When Na5CoH8 [Cmmm] is calculated with r2SCAN meta-GGA, the elastic constant (C11) is 41.4 GPa, the elastic constant (C12) is 13.7 GPa, the elastic constant (C13) is 8.7 GPa, the elastic constant (C22) is 50.8 GPa, the elastic constant (C23) is 13.5 GPa and the elastic constant (C33) is 57.4 GPa.

We ran r2SCAN meta-GGA on YPd3Ga4 [P4/mmm] and found that its permittivity at 633 nm (ε1) is -11 and its permittivity at 633 nm (ε2) is 10.

When CaMnSi [P4/nmm] is calculated with r2SCAN meta-GGA, the mean Bader basin volume (Ca) is 14.9 Å³, the mean Bader basin volume (Mn) is 14.8 Å³ and the mean Bader basin volume (Si) is 32.5 Å³.

When LaIr2GaSn [P4/nmm] is calculated with r2SCAN meta-GGA, the electrons per atom (filled shells, Sn 5p) is 2.7 and the band centre from the Fermi level (filled shells, Sn 5p) is -3.57 eV.

We ran r2SCAN meta-GGA on NaSb(PO4)2 [C2/m] and found that its volume is 13 Å³/atom.

When Mg4As2O [I4/mmm] is calculated with r2SCAN meta-GGA, the gap slope with pressure is 33.5 meV/GPa, the computed gap slope with log volume is -2.78 eV, the computed least direct gap slope with log volume is -2.87 eV and the hydrostatic bulk modulus is 83.2 GPa.

We ran r2SCAN meta-GGA on Sc2CoRh [P4/mmm] and found that its mean Bader basin volume (Sc) is 10.4 Å³, its mean Bader basin volume (Co) is 19.7 Å³ and its mean Bader basin volume (Rh) is 23.9 Å³.

When MgScGaS4 [Pnma] is calculated with r2SCAN + SOC, the r2SCAN gap with the coupling is 2.13 eV.

When KCu2SnF8 [P-1] is calculated with r2SCAN+U, the volume is 15 Å³/atom.

When Pb5Al3F19 [I4cm] is calculated with HSE06 hybrid DFT, the computed band gap is 6.6 eV.

When Ce3Pr4PmN8 [R-3m] is calculated with r2SCAN meta-GGA, the nearest neighbours (Ce–N) is 2.52 Å, the nearest neighbours (Pm–N) is 2.55 Å and the nearest neighbours (Pr–N) is 2.59 Å.

We ran r2SCAN+rVV10 on Tl4SeS2 [Cmcm] and found that its electrons per atom (filled shells, Tl 6s) is 1.7, its band centre from the Fermi level (filled shells, Tl 6s) is -5.26 eV, its electrons per atom (filled shells, Tl 6p) is 1.1, its electrons per atom (filled shells, Se 4p) is 4.4, its band centre from the Fermi level (filled shells, Se 4p) is -2.71 eV and its electrons per atom (filled shells, S 3p) is 4.6.

When CaLaCuSeS2 [Cmcm] is calculated with r2SCAN shifted to the HSE06 gap, the computed onset above band gap is 0.45 eV, the onset of direct absorption at 10 per μm is 3.61 eV, the direct absorption at 589 nm is 0.00 per μm and the efficiency of an ideal solar cell 0.5 μm thick by direct absorption is 9.0 %.

When AcBeGaO4 [I-4] is calculated with HSE06 hybrid DFT, the computed band gap is 5.3 eV.

When NaMn3V4O12 [C2/m] is calculated with r2SCAN+U, the colour CIELAB (L*) is 44, the colour CIELAB (a*) is 13, the colour CIELAB (b*) is -7 and the colour CIELAB (C*) is 15.

When Mn2RhPt5 [Pbam] is calculated with r2SCAN meta-GGA, the volume is 15 Å³/atom.

We ran r2SCAN meta-GGA on VWC [P3m1] and found that its permittivity at 633 nm (ε1) is 0.98 and its permittivity at 633 nm (ε2) is 23.

We ran r2SCAN shifted to the HSE06 gap on Pm3MgAlS7 [P63] (remark: 4f levels left out) and found that its onset of direct absorption at 1 per μm is 3.81 eV, its computed onset above band gap is 0.35 eV, its onset of direct absorption at 10 per μm is 4.03 eV, its direct absorption at 589 nm is 0.00 per μm and its efficiency of an ideal solar cell 0.5 μm thick by direct absorption is 0.3 %.

We ran r2SCAN+rVV10 on BaAl2Se4 [I422] and found that its mean Bader basin volume (Ba) is 28.1 Å³, its mean Bader basin volume (Al) is 6.0 Å³ and its mean Bader basin volume (Se) is 39.0 Å³.

When CaZr2IrO8 [Cmmm] is calculated with r2SCAN meta-GGA, the mean spins with what they induce (Ir) is 2.65 μB.

When the 99Ru Mössbauer spectrum of Sc3Ru2RhAl3 [P-62m] is calculated with r2SCAN meta-GGA, the isomer shift against Ru metal (Ru) is 0.14 mm/s, the quadrupole coupling (Ru) is 0.53 mm/s, the field gradient Vzz (Ru) is 6.82 ×10²¹ V/m² and the field gradient's asymmetry (Ru) is 0.00.

We ran r2SCAN meta-GGA on Zr8NS2 [C2/m] and found that its formation energy is -1.0 eV/atom.

We ran r2SCAN meta-GGA on cubic perovskite LiSrH3 and found that its electron effective mass is 0.42 m_e.

When Ca5RhAg4 [P4/mmm] is calculated with r2SCAN meta-GGA, the width of hyperbolic range is 0.00 eV and the mean interband ε2 from 800 to 2500 nm is 21.

We ran r2SCAN meta-GGA on Zr3Hg [Pm-3n] and found that its electrons per atom (filled shells, Zr 4d) is 3.2, its band centre from the Fermi level (filled shells, Zr 4d) is -1.23 eV, its electrons per atom (filled shells, Hg 5d) is 9.8 and its band centre from the Fermi level (filled shells, Hg 5d) is -7.65 eV.

We ran r2SCAN+rVV10 shifted to the HSE06 gap on CsCe2CuSeS3 [Cmcm] and found that its computed onset above band gap is 0.48 eV, its onset of direct absorption at 10 per μm is 3.92 eV, its direct absorption at 589 nm is 0.00 per μm and its efficiency of an ideal solar cell 0.5 μm thick by direct absorption is 9.8 %.

When CsAgAsSe3 [C2/m] is calculated with r2SCAN+rVV10, the electrons per atom (filled shells, Cs 5p) is 6.0, the band centre from the valence band top (filled shells, Cs 5p) is -7.52 eV, the electrons per atom (filled shells, Ag 4d) is 9.8, the band centre from the valence band top (filled shells, Ag 4d) is -3.52 eV, the electrons per atom (filled shells, As 4s) is 1.5 and the band centre from the valence band top (filled shells, As 4s) is -12.06 eV.

We ran r2SCAN shifted to the HSE06 gap on InGa7O12 [P-1] and found that its refractive index at long wavelengths is 1.87, its electronic permittivity is 3.50, its refractive index at 589 nm is 1.90, its birefringence at long wavelengths is 0.031, its birefringence at 589 nm is 0.028 and its Abbe number is 39.

We ran r2SCAN+rVV10 on CsTl2AcBr6 [R3] and found that its electron effective mass is 1.40 m_e.

We ran r2SCAN meta-GGA on Sc2Cu2Sn [P4/mbm] and found that its states at the Fermi level is 0.41 per eV per atom.

We ran r2SCAN meta-GGA on Rh8Ir [I4/mmm] and found that its absorption of a small sphere in water (400 to 700 nm) is 6.3 μm²/μm³ and its absorption of a small sphere in water (700 to 1350 nm) is 1.4 μm²/μm³.

We ran r2SCAN meta-GGA on Co2Cu [P-3m1] and found that its magnetisation is 1.26 T and its spin polarisation at Fermi level is -47 %.